Simulation summary

Q: What does transition-state theory on r2SCAN+rVV10 give for MoCl5 adsorbed on a full inhibitor layer of isopropanol (bound by iPrOH + OH* → C3H7O* + H2O; 3.6 per nm²), less one molecule per cell, on amorphous Al2O3 surface bearing 7.2 OH groups per nm² (lateral cell area 1.11 nm², under 10 Pa of gas) (remark: not checked against measurements; one patch of a glass that a learned potential made; the slab has a lower form; with estimated vibrations)?
A: The log10 of the equilibrium fractional coverage by the intact molecule, ignoring reactions (400 °C) is -8.5.

Q: What does transition-state theory on rev-vdW-DF2//r2SCAN+rVV10 give for bis(ethylcyclopentadienyl)ruthenium adsorbed on a full inhibitor layer of acetic acid (bound by AcOH + OH* → C2H3O2* + H2O; 4.5 per nm²) on hydroxylated monoclinic ZrO2(-111), with 4.5 bridging OH per nm² (1.33 nm² cell, gas at 10 Pa) (remark: not checked against measurements; with estimated vibrations)?
A: The log10 of the equilibrium fractional coverage by the intact molecule, ignoring reactions (250 °C) is -7.3.

Task: estimate the transition-state theory on optB88-vdW//r2SCAN+rVV10 result for RuO4 adsorbed on disordered RuO2 layer on Ru(0001), with 3.8 OH per nm² (a model of ruthenium's native oxide) (1.57 nm² cell, gas at 10 Pa) (remark: not checked against measurements; a structure isn't fully relaxed; includes a rearrangement of the surface; its electronic state is in doubt; one patch of a glass that a learned potential made).
Answer: log10 of the equilibrium fractional coverage by the intact molecule, ignoring reactions (250 °C) 0.0

Task: estimate the transition-state theory on r2SCAN+rVV10 result for tricarbonyl(trimethylenemethane)ruthenium adsorbed on a full inhibitor layer of CF3COOH (bound by CF3COOH → C2O2F3* + ½ H2; 5.6 per nm²) on clean TiN(100) (lateral cell area 1.78 nm², under 10 Pa of gas) (remark: not checked against measurements; its electronic state is in doubt; with estimated vibrations).
Answer: log10 of the equilibrium fractional coverage by the intact molecule, ignoring reactions (250 °C) -11.6

Q: What does transition-state theory on r2SCAN+rVV10 give for bis(cyclopentadienyl)dimethylhafnium adsorbed on a full inhibitor layer of butylphosphonic acid (bound by BuPO3H2 → PC4H10O3* + ½ H2; 5.4 per nm²), less one molecule per cell, on bare W(110) (1.48 nm² cell, gas at 10 Pa) (remark: not checked against measurements; its electronic state is in doubt; the reference layer relaxed to a lower form; with estimated vibrations)?
A: The log10 of the equilibrium fractional coverage by the intact molecule, ignoring reactions (250 °C) is -9.6.

Q: What does transition-state theory on ωB97M-V//r2SCAN+rVV10 give for bis(ethylcyclopentadienyl)ruthenium adsorbed on a full inhibitor layer of pivalic acid (bound by tBuCOOH + OH* → C5H9O2* + H2O; 2.8 per nm²), less one molecule per cell, on amorphous SiO2 surface bearing 4.1 OH groups per nm² (lateral cell area 1.45 nm², under 10 Pa of gas) (remark: not checked against measurements; one patch of a glass that a learned potential made; the slab has a lower form; with estimated vibrations)?
A: The log10 of the equilibrium fractional coverage by the intact molecule, ignoring reactions (250 °C) is -4.8.

Task: estimate the transition-state theory on optB88-vdW//r2SCAN+rVV10 result for (benzene)(1,3-cyclohexadiene)ruthenium adsorbed on a full inhibitor layer of butanethiol (bound by BuSH → C4H9S* + ½ H2; 5.7 per nm²) on bare ruthenium(0001) (lateral cell area 1.57 nm², under 10 Pa of gas) (remark: not checked against measurements; with estimated vibrations).
Answer: log10 of the equilibrium fractional coverage by the intact molecule, ignoring reactions (250 °C) -8.2

Q: What does transition-state theory on optB88-vdW//r2SCAN+rVV10 give for SiH4 adsorbed on bare copper(111) (lateral cell area 0.88 nm², under 10 Pa of gas) (remark: not checked against measurements)?
A: The log10 of the equilibrium fractional coverage by the intact molecule, ignoring reactions (250 °C) is -10.4.